When orthorhombic CdZnP4 in F222, orthorhombic is calculated with HSE03 (remark: doubtful: it includes the strain energy of another functional's geometry), the ΔH_mix relative to CdP2 (I4122) and ZnP2 (I4122) is -1.763 meV/atom.